Calculated properties

At the HISS level, ZnSnBi2 in I-42d (-1.5% uniaxial strain along [001]) shows a cell volume per atom of 34 Å³/atom.